[DFT-r2SCAN] rhombohedral Y2In2AlN5 in R-3m, rhombohedral, [0001]–[11-20] shear strain: +3% (remark: without LO-TO splitting): ω_max(Γ) = 645 cm-1
[DFT-PBEsol] InGaS2 in P21/m, +2.4% biaxial strain in the (010) plane, other dimensions held (remark: without LO-TO splitting): ω_max(Γ) = 406 cm-1
[DFT-PBEsol] tetragonal AgGa2Ge in P4/mmm, tetragonal (remark: without LO-TO splitting): ω_max(Γ) = 152 cm-1
[DFT (LDA)] cubic Ru2Si in Fm-3m, cubic, at 8 GPa (remark: without LO-TO splitting): ω_max(Γ) = 435 cm-1
[PET-OMat-S (machine-learned potential)] hexagonal Sc2SbBi in P6_3/mmc, hexagonal, at 1 GPa (remark: without LO-TO splitting): ω_max(Γ) = 239 cm-1
[DFT-HSE06] HfRhPdAg in Pmmm (remark: without LO-TO splitting): ω_max(Γ) = 218 cm-1
[AM05] cubic SnCuGe in F-43m, cubic (remark: without LO-TO splitting): ω_max(Γ) = 169 cm-1
[PET-OMAD-S (machine-learned potential)] cubic PtAlSi in F-43m, cubic (remark: without LO-TO splitting): ω_max(Γ) = 295 cm-1
[SevenNet-l3i5+D3(BJ) (machine-learned potential)] monoclinic RbLiMg3O4 in Cm, monoclinic, in the unit cell of RbLiCd3O4 (remark: without LO-TO splitting): ω_max(Γ) = 511 cm-1
[DFT-PBEsol] rhombohedral Sc2GeTe in R3m, rhombohedral (remark: without LO-TO splitting): ω_max(Γ) = 257 cm-1
[DFT-PBEsol] TlAlPAs in R3m (remark: without LO-TO splitting): ω_max(Γ) = 423 cm-1
[DFT-PBEsol] tetragonal Ca2AlBiO6 in I4/m, tetragonal (remark: without LO-TO splitting): ω_max(Γ) = 721 cm-1
[HSE06+D3(BJ)] monoclinic CoAsO4 in C2/m, monoclinic, +2.4% (100) biaxial strain (remark: without LO-TO splitting): ω_max(Γ) = 700 cm-1
[DFT-HSE06] trigonal CV2 in P-3m1, trigonal, uniaxially strained by +1% along [0001] (remark: without LO-TO splitting): ω_max(Γ) = 701 cm-1
[DFT-r2SCAN] monoclinic Ba4Mg2BiAsSb2 in Pm, monoclinic (remark: without LO-TO splitting): ω_max(Γ) = 263 cm-1
[MACE-MPA-0 (machine-learned potential)] BaSrNi2Ru2Ge4 in C222 (remark: without LO-TO splitting): ω_max(Γ) = 241 cm-1
[DFT-r2SCAN] orthorhombic ordered Rb0.5Li0.5Br in Immm, orthorhombic, at 6 GPa (remark: without LO-TO splitting): ω_max(Γ) = 468 cm-1
[r2SCAN+rVV10] monoclinic HfPtS2Se2 in C2/m, monoclinic (remark: without LO-TO splitting): ω_max(Γ) = 315 cm-1
[PET-MAD-S 1.6 (machine-learned potential)] tetragonal CsRbCaI4 in I4mm, tetragonal (remark: without LO-TO splitting): ω_max(Γ) = 193 cm-1
[DFT-r2SCAN] hexagonal CaCdOSe in P6_3mc, hexagonal (remark: without LO-TO splitting): ω_max(Γ) = 540 cm-1
[DFT-HSE06] tetragonal In3BiTe4 in I4/mmm, tetragonal (remark: without LO-TO splitting): ω_max(Γ) = 110 cm-1
[DFT-PBEsol] cubic Ba2CdSbO6 in Fm-3m, cubic (remark: without LO-TO splitting): ω_max(Γ) = 661 cm-1
[PET-MAD-S 1.6 (machine-learned potential)] tetragonal RuPtAl2 in P4/mmm, tetragonal (remark: without LO-TO splitting): ω_max(Γ) = 338 cm-1
[r2SCAN+D3(BJ)] rhombohedral Ag2ZrCl6 in R-3, rhombohedral, +1% (0001) biaxial strain (remark: without LO-TO splitting): ω_max(Γ) = 326 cm-1
[DFT-PBEsol] AgCuSc2Se4 in I-42m, +0.75% uniaxial strain along [001] (remark: without LO-TO splitting): ω_max(Γ) = 272 cm-1
[PET-OMAD-S (machine-learned potential)] ZrAgAl in P-6m2 (remark: without LO-TO splitting): ω_max(Γ) = 305 cm-1
[DFT-HSE06] AlB3P2As2 in P3m1, +2% biaxial strain in the (0001) plane, other dimensions held (remark: without LO-TO splitting): ω_max(Γ) = 761 cm-1
[PET-OMat-S+D3(BJ) (machine-learned potential)] hexagonal PdO2 in P6_3mc, hexagonal (remark: without LO-TO splitting): ω_max(Γ) = 587 cm-1
[DFT-PBEsol] In3GaAlN5 in R3m, +1.5% biaxial strain in the (10-10) plane (remark: without LO-TO splitting): ω_max(Γ) = 735 cm-1
[MACE-MPA-0 (machine-learned potential)] antiperovskite Ni3InN (remark: without LO-TO splitting): ω_max(Γ) = 448 cm-1
[DFT-HSE06] monoclinic Mg2BeHg3Se3Te3 in Cm, monoclinic (remark: without LO-TO splitting): ω_max(Γ) = 377 cm-1
[PET-OMAD-S (machine-learned potential)] V4TiC4 in I4/m (remark: without LO-TO splitting): ω_max(Γ) = 738 cm-1